Calculated properties

compound  space group  case  method  remark  result  measured
KIBr6  P-1  neutral H interstitial, 24-atom cell, from the pure elements  r²SCAN  -  defect formation energy 0.55 eV  -
WMoSTe<sub>3</sub>  Pm  -  r2SCAN+rVV10  -  density of states within about 0.4 eV of the Fermi level 0.280 states/eV per atom  -
Y<sub>2</sub>S<sub>3</sub> (diyttrium trisulfide)  Pnma  -  GAM  doubtful: it includes the strain energy of another functional's geometry  energy of formation -1.64 eV per atom  Y2S3 (P21/m): formation enthalpy = -1180 kJ/mol (298 K)
HfZrTi2N4  R-3m  (11-20) surface, 6.2 Å film  BLYP  -  density of states within about 0.2 eV of the Fermi level 0.564 states/eV per atom  -